DFT results

Within PBEsol, a Ga_Si center in CrB-type CaSi (with 6.25% gallium) is found to have a N(E) within ~0.4 eV of EF of 0.415 states/eV per atom.